formula  system  method  remark  result
bare (110) face of InP  C atom (bonded to 3 H and Si; one of 3 alike) of intact adsorbed SiMe3Cl, surface coverage 0.68 nm⁻²  r²SCAN ΔSCF on r²SCAN+rVV10 geometries  its lab check passed, but had no case like this  core-level C 1s binding energy (from the vacuum level of the adsorbate-free surface, calibrated to one measured line) 289.88 eV
bare wurtzite ZnO(10$\bar{1}$0) surface  C atom (in C3H7O; bonded to H, O and 2 C) of the adsorbed product of the step Ti(OiPr)4 → Ti(OiPr)3* + OiPr*, surface coverage 0.75 nm⁻²  PBEsol ΔSCF on r²SCAN+rVV10 geometries  its lab check passed, but had no case like this; the product may have lower forms  core-level C 1s binding energy (from the vacuum level of the adsorbate-free surface, calibrated to one measured line) 290.90 eV
bare Cu(111) slab  C atom (bonded to O and Co, and to Cu of the surface; one of 4 alike) of intact adsorbed dicobalt hexacarbonyl tert-butylacetylene, surface coverage 0.67 nm⁻²  PBEsol ΔSCF on r²SCAN+rVV10 geometries  its lab check passed, but had no case like this; partly dissociated, with a bond stretched by over 18%  core-level C 1s binding energy (from the Fermi level, calibrated to one measured line) 286.01 eV
hydroxylated anatase TiO$_2$(001) at a terminal OH coverage of 4.7 nm⁻²  C atom (in C4H10AlO; bonded to 3 H and Al) of the adsorbed product of the step O-H* + AlMe2(OiPr) → O-AlMe(OiPr)* + CH4, surface coverage 0.78 nm⁻²  r²SCAN ΔSCF on r²SCAN+rVV10 geometries  its lab check passed, but had no case like this; the real surface's full reconstruction is left out; the product may have lower forms  core-level C 1s binding energy (from the vacuum level of the adsorbate-free surface, calibrated to one measured line) 288.61 eV
clean β-Si$_3$N$_4$(10$\bar{1}$0) surface  C atom (in C2H6N; bonded to 3 H and N; one of 2 alike) of reacted Hf(NMe2)4 (split into C6H17HfN3 (on N and Si), H (on N) and C2H6N (on Si)), surface coverage 0.76 nm⁻²  HSE06 ΔSCF on r²SCAN+rVV10 geometries  its lab check passed, but had no case like this; other products may be lower  core-level C 1s binding energy (from the vacuum level of the adsorbate-free surface, calibrated to one measured line) 291.61 eV
bare diamond(100), with symmetric dimers (2×1)  surface C atom (bonded to H and 3 C; 0.1 Å above the adsorbate-free surface's top heavy atom) beside reacted SiH4 (split into SiH3 (on C) and H (on C)), coverage 0.99 per nm²  PBEsol ΔSCF on r²SCAN+rVV10 geometries  its lab check passed, but had no case like this; other products may be lower  core-level C 1s binding energy (from the vacuum level of the adsorbate-free surface, calibrated to one measured line) 290.59 eV; core-level C 1s binding-energy shift (relative to the substrate's own line) -0.47 eV
α-cristobalite SiO2(101) with 4.9 single silanols per nm²  C atom (in C3H7O2V; bonded to 3 H and C; one of 2 alike) of the adsorbed product of the step O-VO(OiPr)2* + H → O-VO(OiPr)* + iPrOH (earlier: VO(OiPr)3 binds at O-H and loses OiPr as iPrOH), coverage 0.61 per nm²  HSE06 ΔSCF on r²SCAN+rVV10 geometries  its lab check passed, but had no case like this; the product may have lower forms  core-level C 1s binding energy (from the vacuum level of the adsorbate-free surface, calibrated to one measured line) 289.95 eV
hydroxylated (0001) surface of α-Al$_2$O$_3$ with a bridging OH density of 15.3 nm⁻²  C atom (in C4H10O2Sb; bonded to 3 H and C; one of 2 alike) of the adsorbed product of the step O-H* + Sb(OEt)3 → O-Sb(OEt)2* + EtOH, surface coverage 0.73 nm⁻²  PBEsol ΔSCF on r²SCAN+rVV10 geometries  its lab check passed, but had no case like this; the product may have lower forms; less sure, as electrons probably drifted into a level that the hole pulls down  core-level C 1s binding energy (from the vacuum level of the adsorbate-free surface, calibrated to one measured line) 289.31 eV
amorphous HfO$_2$ with a surface OH density of 6.7 nm⁻²  C atom (in C9H21O3Ti; bonded to H, O and 2 C; one of 3 alike) of the adsorbed product of the step O-H* + Ti(OiPr)4 → O-Ti(OiPr)3* + iPrOH, surface coverage 0.84 nm⁻²  HSE06 ΔSCF on r²SCAN+rVV10 geometries  its lab check passed, but had no case like this; one small patch, and a learned potential made the glass; the product may have lower forms  core-level C 1s binding energy (from the vacuum level of the adsorbate-free surface, calibrated to one measured line) 290.83 eV
Mo(110), with half a layer of O in threefold hollows (2×1)  C atom (bonded to 3 H and N; one of 2 alike) of intact adsorbed SiH3(NMe2), coverage 0.89 per nm²  r²SCAN ΔSCF on r²SCAN+rVV10 geometries  its lab check passed, but had no case like this; at best metastable, as a reacted form is lower; the hole is probably overscreened in this small cell  core-level C 1s binding energy (from the Fermi level, calibrated to one measured line) 285.73 eV
bare Rh(111) slab  C atom (in C2H6N; bonded to 3 H and N; one of 2 alike) of the adsorbed product of the step SiMe3* → SiMe2* + Me* (earlier: SiMe3(NMe2) dissociates at its bond to NMe2), surface coverage 1.01 nm⁻²  PBEsol ΔSCF on r²SCAN+rVV10 geometries  its lab check passed, but had no case like this; the product may have lower forms  core-level C 1s binding energy (from the Fermi level, calibrated to one measured line) 285.00 eV
amorphous InGaZnO$_4$ with a surface OH density of 6.9 nm⁻²  C atom (in C6H16HfN2; bonded to 2 H, N and C; one of 2 alike) of the adsorbed product of the step O-H* + O-Hf(NEtMe)3* → (O)2Hf(NEtMe)2* + HNEtMe (earlier: Hf(NEtMe)4 binds at O-H and loses NEtMe as HNEtMe), surface coverage 0.86 nm⁻²  r²SCAN ΔSCF on r²SCAN+rVV10 geometries  its lab check passed, but had no case like this; one small patch, and a learned potential made the glass; the surface is metastable, as it has a lower form; the product may have lower forms  core-level C 1s binding energy (from the vacuum level of the adsorbate-free surface, calibrated to one measured line) 290.60 eV